Simulation summary

4-layer MoS2 with AbA BcB CaC AcA stacking, atomic planes listed from the bottom, A/B/C for anions and a/b/c for cations; LDA (remark: not checked against measurements); electrostatic potential offset of layer 2 relative to layer 1 (averaged over each layer's atoms, layers labelled from the bottom): -68.5 mV; electrostatic potential offset of layer 3 relative to layer 2 (averaged over each layer's atoms, layers labelled from the bottom): -83.6 mV; electrostatic potential offset of layer 4 relative to layer 3 (averaged over each layer's atoms, layers labelled from the bottom): -15.5 mV
5-layer stack of BN in Ab Ba Cb Bc Cb stacking, atomic planes listed from the bottom, A/B/C for anions and a/b/c for cations; optB86b-vdW (remark: not checked against measurements); electrostatic potential offset of layer 2 relative to layer 1 (averaged over each layer's atoms, layers labelled from the bottom): 19.3 mV; electrostatic potential offset of layer 3 relative to layer 2 (averaged over each layer's atoms, layers labelled from the bottom): -139.6 mV; electrostatic potential offset of layer 4 relative to layer 3 (averaged over each layer's atoms, layers labelled from the bottom): -3.3 mV; electrostatic potential offset of layer 5 relative to layer 4 (averaged over each layer's atoms, layers labelled from the bottom): -23.9 mV
5-layer stack of WS2 in AbA BcB CaC AbA BaB stacking, atomic planes listed from the bottom, A/B/C for anions and a/b/c for cations; rev-vdW-DF2 (remark: not checked against measurements); electrostatic potential offset of layer 2 relative to layer 1 (averaged over each layer's atoms, layers labelled from the bottom): -52.3 mV; electrostatic potential offset of layer 3 relative to layer 2 (averaged over each layer's atoms, layers labelled from the bottom): -61.1 mV; electrostatic potential offset of layer 4 relative to layer 3 (averaged over each layer's atoms, layers labelled from the bottom): -61.3 mV; electrostatic potential offset of layer 5 relative to layer 4 (averaged over each layer's atoms, layers labelled from the bottom): -8.9 mV